Crystal, Space group, System, Theory, Remark, Shortest center-to-vertex distance in the Ge coordination polyhedron [Å]
CaGe2O5, P-1, at 12 GPa, HSE06, doubtful: two programs disagree under PBEsol, 1.719